Computed values

ordered PdSe0.5S1.5 (space group P1) by r2SCAN, on the structure from r2SCAN+rVV10 => r2SCAN electronic dielectric constant ε∞ 12.02
spinel HgIn2S4 by r2SCAN, on the structure from r2SCAN+rVV10 => r2SCAN electronic dielectric constant ε∞ 7.63
CaMg2N2 (space group P-3m1) by r2SCAN, on the structure from HSE06 => r2SCAN electronic dielectric constant ε∞ 5.15
Zn2SeS (space group P63mc) by r2SCAN, on the structure from r2SCAN => r2SCAN electronic dielectric constant ε∞ 5.88
chalcopyrite ZnSiAs2 (space group I-42d) by r2SCAN, on the structure from r2SCANh => r2SCAN electronic dielectric constant ε∞ 10.96 [lab value: electronic permittivity 10.308 (in the basal plane)]
NaZnP (space group Pnma) by r2SCAN, on the structure from LAK => r2SCAN electronic dielectric constant ε∞ 9.32
LuCu3S3 (space group R-3) by r2SCAN, on the structure from HSE06 => r2SCAN electronic dielectric constant ε∞ 8.51
KCuHf(CN2)3 (space group P63) by r2SCAN, on the structure from r2SCANh => r2SCAN electronic dielectric constant ε∞ 4.63
CsSO3F (space group Ima2) by r2SCAN, on the structure from HSE06 => r2SCAN electronic dielectric constant ε∞ 2.10
RbLi2CuS2 (space group I4/mmm) by r2SCAN, on the structure from r2SCAN+rVV10 => r2SCAN electronic dielectric constant ε∞ 3.83